{"formula": "wolframite-type GaTaO4", "sg": "P2/c", "xc": "HSE06 hybrid DFT", "computed minimum vertical gap between the valence and conduction bands [eV]": 5.41, "ρ_calc [g/cm3]": 8.22, "energy above the lowest-energy combination of other phases [meV per atom]": 9}